Simulation summary

Mg4CdS5 (R-3m, no. 166); HSE06, on the structure from r²SCAN+rVV10, of the electrons alone, at long wavelengths; refractive index n (HSE06): 2.314; HSE06 birefringence: 0.000
AgBS2 (I-42d, no. 122); HSE06, on the structure from HSEsol, of the electrons alone, at long wavelengths; refractive index n (HSE06): 2.571; HSE06 birefringence: 0.111
LuHf2TaO8 (Cmc21); HSE06, on the structure from r²SCAN, of the electrons alone, at long wavelengths; refractive index n (HSE06): 2.070; HSE06 birefringence: 0.084
Mg2SeS (R-3m, no. 166); HSE06, on the structure from HSEsol, of the electrons alone, at long wavelengths; refractive index n (HSE06): 2.330; HSE06 birefringence: 0.009
chalcopyrite-type CuPN2; HSE06, on the structure from r²SCANh, of the electrons alone, at long wavelengths; refractive index n (HSE06): 2.323; HSE06 birefringence: 0.020
NaSc(CN2)2 (Pbcn, no. 60); HSE06, on the structure from r²SCAN, of the electrons alone, at long wavelengths; refractive index n (HSE06): 1.926; HSE06 birefringence: 0.571
Pt3BrCl5 (C2); HSE06, on the structure from rev-vdW-DF2, of the electrons alone; refractive index n (HSE06): 2.096; HSE06 birefringence: 0.628
CuBS2 (I-42d); HSE06, on the structure from r²SCAN, of the electrons alone, at long wavelengths; refractive index n (HSE06): 2.624; HSE06 birefringence: 0.038
Rb2CoF6 (Fm-3m); HSE06, on the structure from r²SCAN+U, of the electrons alone, at long wavelengths; refractive index n (HSE06): 1.479; HSE06 birefringence: 0.000
AsCl5 (R3m, no. 160); HSE06, on the structure from r²SCAN+D4, of the electrons alone, at long wavelengths; refractive index n (HSE06): 2.117; HSE06 birefringence: 0.311
SrCa3S4 (Cmmm, no. 65); HSE06, on the structure from HSEsol, of the electrons alone, at long wavelengths; refractive index n (HSE06): 2.108; HSE06 birefringence: 0.001
CsTlPdF6 (F-43m, no. 216); HSE06, on the structure from r²SCAN+rVV10, of the electrons alone; refractive index n (HSE06): 1.609; HSE06 birefringence: 0.000
NaAlS2 (R-3m, no. 166); HSE06, on the structure from r²SCAN+rVV10, of the electrons alone, at long wavelengths; refractive index n (HSE06): 2.184; HSE06 birefringence: 0.222